Computed values

DFT-r2SCAN run on TiNb3Cu2Al6 (space group R3m, no. 160) finished: density ρ = 5.655 g/cm3, average nearest-neighbor distance ⟨dNN⟩ = 2.614 angstrom, lattice constant a = 5.126 angstrom, c lattice constant = 23.83 angstrom, mean interatomic distance between niobium and its 16 nearest neighbouring atoms = 2.988 angstrom, mean interatomic distance between titanium and its 16 nearest neighbouring atoms = 2.988 angstrom
DFT-r2SCAN run on Ta2GaSi (space group R3m, no. 160) finished: density ρ = 10.98 g/cm3, average nearest-neighbor distance ⟨dNN⟩ = 2.541 angstrom, lattice constant a = 3.452 angstrom, c lattice constant = 20.21 angstrom, average Si-site bond length (6 nearest neighbors) = 2.479 angstrom
r2SCAN+rVV10 run on Sn2HgO2Cl2 (space group C2/m, no. 12) finished: density ρ = 6.039 g/cm3, average nearest-neighbor distance ⟨dNN⟩ = 2.357 angstrom, lattice constant a = 11.91 angstrom, lattice parameter b = 3.764 angstrom, c lattice constant = 8.327 angstrom, conventional-cell β = 127.2 degrees
DFT-r2SCAN run on Yb2ScInO (space group P4/mmm, no. 123) finished: density ρ = 8.581 g/cm3, average nearest-neighbor distance ⟨dNN⟩ = 2.504 angstrom, lattice constant a = 4.726 angstrom, c lattice constant = 4.522 angstrom, average Yb-site bond length (2 nearest neighbors) = 2.363 angstrom